Calculated properties

According to DFT-r2SCAN, hexagonal Sc₂CdC (space group P6₃/mmc, no. 194) has a crystal density of 4.82 g/cm^3, an energy relative to competing phases of 10 meV atom⁻¹, a cohesive energy (E_coh) of 4.71 eV/atom and a density of states at the Fermi level of 0.54 per eV per atom.